Calculated properties

S(O) in HfZrO4 (HZO) in Pc (polar orthorhombic phase, Hf and Zr in alternate (001) planes, charge 0, at a 3-fold site of O, C1 symmetry) was studied in HSE06 at r²SCAN's lattice, where its mean separation of the defect's sulfur atom from 2 neighbouring hafnium atoms equals 2.375 angstrom.